interstitial O2 molecule in amorphous In-Ga-Zn oxide (In:Ga:Zn = 2:1:2), void-adjacent site where it sits as triplet O2 in charge state 0, neither O bonded to a metal, EF at the CBM, relative to O2 gas by DD-PBE0 (remark: a learned potential made the glass; not checked against measurements, and a related check on crystals missed; without dispersion; one site in one model; includes a lasting rearrangement of the glass) => formation energy (charge 0) 1.29 eV
4H-SiC(0001), with one H on each top Si atom, one impact of a neutral 25 eV Ar atom, incident along the normal, aimed at a point 0.1 Å from the highest Si atom, on a line that passes 0.10 Å from H 1.5 Å above the top and 0.10 Å from Si at the top, slab at 0 K by r2SCAN meta-GGA (remark: not checked against measurements; one trajectory, not a mean) => lasting energy change (of the relaxed slab and whatever left it, at rest, over the untouched slab and the free projectile) 3.92 eV
zinc-blende GaAs in F-43m, Au on Ga's site, net spin 2 μB at charge 0 and 1 μB at charge -1 by DD-r²SCAN (remark: the spin is unsure; such values missed their lab check) => emission width at 0 K (electron capture at charge 0) 0.09 eV, emission width at 0 K (hole capture at charge -1) 0.09 eV
shorted capacitor of polar (Pca21) Hf0.5Zr0.5O2 (001) on Ti-ended TiN(111) and under RuAl(110), 8 cation planes thick, ordered alloy, rock-salt TiN and CsCl-type RuAl strained to fit the film, abrupt single-domain model, polarization counted from cubic fluorite by LDA on r²SCAN+rVV10 geometries (remark: not checked against measurements) => difference between the polarities in the two interfaces' mean electron barrier (polarized up minus down) 0.42 eV, energy difference between the polarities (polarized up minus down) -0.63 J/m²
uncovered (110) face of tungsten, N atom (bonded to 2 C and Zr) of intact adsorbed ZrCp(NMe2)3, at a coverage of 0.88/nm² by PBEsol ΔSCF on r²SCAN+rVV10 geometries (remark: its lab check passed, but had no case like this; partly dissociated, with a bond stretched by over 18%; the hole is probably overscreened in this small cell; a charge-transfer final state, so the main line may lie higher) => core-level N 1s binding energy (from the Fermi level, calibrated to one measured line) 398.18 eV
antiparallel bilayer CaCl2 (CdI2 structure) in AbC AcB stacking, registry given bottom first, anions in caps by r²SCAN+rVV10 => interlayer spacing between the facing atomic planes 2.930 Å, interlayer shear mode of rigid layers 22.9 cm-1, interlayer breathing mode of rigid layers 39.5 cm-1
reaction AlH3(N(CH3)3)* → AlH2(N(CH3)3)* + H* on Al/Rh-terminated RhAl(110) precovered with 15.8 Al per nm², slab cell with a surface area of 1.01 nm² by RPBE//rev-vdW-DF2 (remark: the barrier may be too high, as the path starts above the reactants' lowest state; the surface itself rearranges) => energy of the transition state relative to the gas-phase reactant 0.05 eV, energy of the transition state less that on the clean surface, both relative to the gas 2.23 eV
amorphous InGaZnO4 (a-InGaZnO4), In atom (bonded to 6 O; 3.58 Å from the defect) at an O vacancy with one H 2.1 Å away (charge -1; as H on metal; the missing O was bonded to 1 Ga and 2 Zn; the metals nearest to the vacant site are Zn at 1.4 Å, Ga at 1.6 Å, Zn at 2.8 Å, Zn at 3.4 Å and Zn at 3.6 Å) by HSE06 on r²SCAN geometries (remark: such values missed their lab check, which had only other elements; a learned potential made the glass; metals trap two of the electrons, and in HSE06 such forms are almost never as stable as charge +1) => quadrupole coupling C_Q of ¹¹⁵In 195 MHz
a (111) superlattice of perovskite CaTiO3 and CaHfO3, 3 and 1 cation planes in turn, stress-free, space group P21/c by r²SCAN+rVV10 (remark: not checked against measurements) => calculated band gap 3.09 eV
hydroxylated wurtzite ZnO(0001), with 5.6 bridging OH per nm², surface O atom (bonded to 2 H and Zn; donating 2 H bonds to F; 0.6 Å above the adsorbate-free surface's top heavy atom) beside reacted NF3 (split into NO (with O from the slab, on O) and 3 × F (on Zn)), coverage 0.92 per nm² by r²SCAN on r²SCAN+rVV10 geometries (remark: the slab has an unscreened polarization field; other products may be lower) => Bader charge of O (ground state) -1.33 e, Bader charge of O (with the core hole, counting its charge) -0.86 e
α-cristobalite SiO2(101) with 4.9 single silanols per nm², Co atom (in a molecule with no bond to the surface; bonded to 5 C and Co; one of 2 alike) of intact adsorbed dicobalt hexacarbonyl tert-butylacetylene, coverage 0.61 per nm² by r²SCAN ΔSCF on r²SCAN+rVV10 geometries (remark: its lab check passed, but had no case like this; its calibration, in a metal, may not carry over; less sure for a transition metal in a compound) => core-level Co 2p3/2 binding energy (from the vacuum level of the adsorbate-free surface, calibrated to one measured line) 786.53 eV
Al(CH3)3Cl* + Cu* → Al(CH3)2Cl* + Cu(CH3)* on θ-CuAl2(101) with mixed Al/Cu termination by harmonic transition-state theory on optB88-vdW//rev-vdW-DF2 (remark: the same calculation in rev-vdW-DF2 missed its lab check on barriers; the barrier may be too low, as DFT didn't follow the whole path) => log10 of the backward rate constant in s⁻¹ (300 °C, per site at unit coverages) 5.8
bare MgO(100) surface, band of the C-H stretch of CH3 bonded to N (the 3rd highest in wavenumber of 3 such; 2 modes per cell) at the reacting site after the step SiMe3(NMe2) → SiMe3* + NMe2*, 1.4 nm² per periodic cell by HSE06-D3(BJ) (remark: such values missed their lab check in r2SCAN+rVV10; the product may have lower forms) => harmonic wavenumber (intensity-weighted mean) 2759 cm-1
bixbyite indium oxide, cadmium atom occupying an indium lattice site, charge 0, spin 1/2, on the In site with 6 O at a mean 2.19 Å, about C2 symmetry, nucleus: Cd with 6 O at 2.14 to 2.35 Å, part of the defect, 2.14 Å from the atom with the most spin by DD-PBE0 on HSE06 geometries (remark: the isotropic part lacks core polarization) => isotropic ¹¹¹Cd hyperfine coupling a 619 MHz, axial ¹¹¹Cd hyperfine coupling b (A∥ = a + 2b) 51.4 MHz
Zn on the Sn site with a neighbouring S vacancy in a free-standing 1T-SnS2 monolayer by dielectric-dependent range-separated hybrid r²SCAN (remark: one charge is never the lowest in HSE06 (negative U); such values missed their lab check) => transition level above valence band (+1/0) 0.88 eV, transition level below conduction band (+1/0) 2.70 eV, transition level relative to the vacuum level (+1/0) -7.14 eV
a shorted capacitor of polar (Pca21) ZrO2 (111) between Ru(0001) electrodes, 6 cation planes thick, hcp Ru strained to fit the film, abrupt single-domain model, polarization counted from cubic fluorite, with 1 O added for each outermost cation at its top interface, polarized toward the top interface by RPBE on r²SCAN+rVV10 geometries (remark: not checked against measurements) => out-of-plane electric field in the film (negative if it opposes the polarization) 3.0 MV/cm
RuH2* → RuH* + H* on Al/Ru-terminated RuAl(110) by rev-vdW-DF2 (remark: this method missed its lab check) => activation barrier from the adsorbed reactant 0.28 eV
transition state of neutral hydrolysis of the Ge-Si bond in GeH2F-SiH3 (SiGe cluster) in aqueous solution, 3 further explicit waters, in pure water, direct path with no adduct; at this point: Ge-O forms, Ge-Si breaks and 3 H transfers by B3LYP-D4/C-PCM => Ge-Si distance (bond to the leaving group) 3.188 Å, magnitude of the imaginary frequency 89 cm-1, Ge-O distance (forming bond) 1.816 Å, angle between the forming bond and the bond to the leaving group 90 degrees
monoclinic ZrO2 in P21/c, C on O's site next to Ti on Zr's site, charge +1, spin 1/2, on the O site with 3 Zr at a mean 2.09 Å, about C1 symmetry, nucleus: O with 1 C at 1.37 Å, 1 Ti at 2.06 Å and 2 Zr at 2.38 to 2.61 Å, 1.37 Å from the atom with the most spin by r²SCAN on HSE06 geometries (remark: this charge is never the stable one) => quadrupole coupling eQVzz/h of ¹⁷O -6.64 MHz, net spin on the atom (in its Voronoi cell) 0.112 electrons
the gas-phase insertion SiH(CH3)3 + SiF2 → CH3Si(CH3)2SiHF2 by CCSD(T)//ωB97X-D3(BJ) (remark: the same calculation in ωB97M-V missed its lab check on activation energies) => activation enthalpy at 298 K (from separated reactants, singlet path) 96.3 kJ/mol
Al(CH3CH(CH2)CH3)(CH2CHCH2) adsorbed at the (100) face of NiAl with Al termination by optB88-vdW//rev-vdW-DF2 (remark: the same calculation in rev-vdW-DF2 missed its lab check) => formation energy (against Al(s), CH4(g) and H2(g)) 3.10 eV
homogeneous gas-phase protolytic reaction between MoF5I and HI producing MoF4I2 and HF by PBE0-D3(BJ)//ωB97X-D3(BJ) (remark: the same calculation in ωB97M-V missed its lab check on transition metals' reaction enthalpies) => reaction enthalpy at 298 K 5.9 kJ/mol
amorphous Ga2O3 (a-Ga2O3), O atom (bonded to 2 Ga; to 3 Ga without the defect; 3.11 Å from the defect) at an O vacancy (charge +2; the missing O was bonded to 2 Ga; nearest metals Ga at 2.5 Å, Ga at 2.9 Å, Ga at 3.2 Å, Ga at 3.4 Å and Ga at 3.6 Å) by LAK on r²SCAN geometries (remark: such values missed their lab check; a learned potential made the glass; includes a lasting rearrangement of the glass) => quadrupole coupling C_Q of ¹⁷O -4.74 MHz
uncovered (0001) face of ruthenium, band of the C-H stretch of CH3 bonded to Si (the lower in wavenumber of 2 such; one mode per cell) at the reacting site after the step SiMe3* → SiMe2* + Me* (earlier: SiMe3(NMe2) dissociates at its bond to NMe2), 1.0 nm² per periodic cell by DFT (PBEsol) (remark: such values missed their lab check in r2SCAN+rVV10; the product may have lower forms) => harmonic wavenumber 2533 cm-1